First-principles data

Formula; Symmetry; Case; Functional; Remark; Surface energy σ [J/m^2]
LiCl; P4₂/mnm, tetragonal; (101)-oriented surface, 10.1 Å thick film; r2SCAN+D4; -; 0.3
Ag2Nb3Se6Te; Amm2; (010) surface, 15.2 Å film; HSE06; doubtful: it includes the strain energy of another functional's geometry; 0.8
CoNi₃Cu₂; Pmn2₁, orthorhombic; (100)-oriented surface, 4.9 Å thick film; PBEsol; -; 2.5
Ag₃Sn; I4/mmm, tetragonal; (100)-oriented surface, 6.3 Å thick film; MS0; doubtful: it includes the strain energy of another functional's geometry; 0.9